DFT results

| compound | symmetry | functional | calculated Eg [eV] |
|---|---|---|---|
| BaPtO3 | P63/mmc | HSE | 3.48 |
| Mo2O5(SO4) | P-1 | HSE06+D3 | 2.64 |
| KNiMnSbO6 | P6322 | r2SCAN+U | 2.30 |
| Ca2Zn2ThSi3O12 | I41/acd | HSE | 5.28 |